{"compound": "monoclinic hafnium(IV) oxide", "system": "C-La pair (C_O–La_Hf), charge +3, at a 3-fold site of O, C1 symmetry, local vibrational mode: the 2nd highest of 3, mainly a stretch of O-C", "method": "DFT (r2SCAN)", "share of the mode's kinetic energy (on the defect's C)": 0.67, "share of the mode's kinetic energy (on an O 1.32 Å from the defect's C)": 0.28, "share of the mode's kinetic energy (on an O 1.30 Å from the defect's C)": 0.03}